Computed values

When CdSn₈ [No. 139] is calculated with SevenNet-0 (machine-learned potential) (remark: doubtful: it relaxed to a cell whose proportions differ from the given one's by over 8%), the cell volume per atom is 27.6 A^3/atom.

We ran DFT-PBEsol on perovskite O₃ScY and found that its cell volume per atom is 12.1 A^3/atom.

We ran PET-OMat-S (machine-learned potential) on As₄CuLiPd₂Sr₄ [No. 44] and found that its cell volume per atom is 23.8 A^3/atom.

We ran PET-OMAD-S (machine-learned potential) on Ge₆MoZr₂ [No. 21] and found that its cell volume per atom is 16.6 A^3/atom.

We ran DFT-PBEsol on ordered Mn₄OsSi₀.₅Ge₀.₅ [No. 12] (remark: doubtful: it relaxed to a cell whose proportions differ from the given one's by over 8%) and found that its cell volume per atom is 11.7 A^3/atom.

When NiPd [No. 156] is calculated with MEAM (force field), the cell volume per atom is 13.1 A^3/atom.

We ran DFT-PBEsol on Ir4Pt4Cu5Ni [P1] and found that its cell volume per atom is 13.3 A^3/atom.

We ran PET-OMat-S (machine-learned potential) on SrNi4P2 [P42/mnm] and found that its cell volume per atom is 13.7 A^3/atom.